{"formula": "Cs2BeGeTe4", "sg": "Fddd", "xc": "r²SCAN", "r2SCAN high-frequency relative permittivity": 4.93}